Simulation summary

We ran PBEsol on CuPSe (No. 62) and found that its lowest Γ-point phonon frequency excluding acoustic modes (imaginary reported as negative) is 45.00 cm^-1. We ran r2SCAN on ScInS2 (No. 194) ((0001)-plane biaxial strain: -4.5%, cell clamped out of plane) and found that its lowest Γ-point phonon frequency excluding acoustic modes (imaginary reported as negative) is 35.22 cm^-1. We ran PET-OMAD-S (machine-learned potential) on Nb2Mo3 (No. 166) (pressure: 4 GPa) and found that its lowest Γ-point phonon frequency excluding acoustic modes (imaginary reported as negative) is 193.5 cm^-1. We ran PET-OMat-S (machine-learned potential) on V3WGa2C2 (No. 156) and found that its lowest Γ-point phonon frequency excluding acoustic modes (imaginary reported as negative) is 85.74 cm^-1.